{"formula": "Sc4InAlN6", "sg": "Cm", "xc": "DFT (PBEsol)", "remark": "doubtful", "electron effective mass [m₀]": 0.49}
{"formula": "half-Heusler HfNiSi", "case": "ε_biax = +3% in the (001) plane", "xc": "DFT-LDA", "electron effective mass [m₀]": 0.80}
{"formula": "YInGa2O6", "sg": "P-3m1", "xc": "DFT (PBE)", "electron effective mass [m₀]": 0.30}
{"formula": "SnO", "sg": "Cmc2_1", "xc": "DFT-LDA", "electron effective mass [m₀]": 0.27}
{"formula": "Ta2O5", "sg": "Cmmm", "case": "under uniaxial strain of -0.8% in the [100] direction", "xc": "DFT (PBE)", "remark": "doubtful", "electron effective mass [m₀]": 0.42}
{"formula": "defect chalcopyrite CdIn2Te4", "sg": "I-4", "case": "under uniaxial strain of +0.8% in the [001] direction", "xc": "DFT (PBEsol)", "electron effective mass [m₀]": 0.08, "experiment": "unstrained CdIn2Te4 (I-4): electron mass = 0.15 m_e (approximate, nearly independent of composition across the CdIn2Se4-CdIn2Te4 alloys, thermoelectric power)"}
{"formula": "ordered ZnS0.75Se0.25", "sg": "Pm", "xc": "r2SCAN meta-GGA", "electron effective mass [m₀]": 0.18}
{"formula": "B6PSb5", "sg": "P3m1", "xc": "DFT (PBE)", "electron effective mass [m₀]": 0.36}
{"formula": "Mg6ZnO7", "sg": "C2/m", "xc": "DFT (PBE)", "electron effective mass [m₀]": 0.33}
{"formula": "ordered WSe0.25S1.75", "sg": "Cm", "case": "ε_biax = -0.8% in the (100) plane", "xc": "GFN1-xTB (tight binding)", "remark": "doubtful", "electron effective mass [m₀]": 0.72}
{"formula": "SnZnO2", "sg": "P4mm", "case": "at 1.5 GPa", "xc": "optB88-vdW+U", "electron effective mass [m₀]": 0.47}
{"formula": "InB2N3", "sg": "Fmm2", "xc": "rVV10", "electron effective mass [m₀]": 0.76}
{"formula": "InAl2P2As", "sg": "P3m1", "case": "[1-100]–[11-20] shear strain: +2.25%", "xc": "PBE+D3(BJ)", "electron effective mass [m₀]": 0.36}
{"formula": "LaPb2TaO6", "sg": "C2/m", "case": "ε_biax = -1.2% in the (001) plane", "xc": "DFT (PBE)", "electron effective mass [m₀]": 0.36}
{"formula": "Sc2Ti2O7", "sg": "C2/m", "xc": "r2SCAN meta-GGA", "remark": "doubtful", "electron effective mass [m₀]": 3.15}
{"formula": "ordered InSe0.5S0.5", "sg": "P-6m2", "xc": "PBE+D3(BJ)", "electron effective mass [m₀]": 0.10}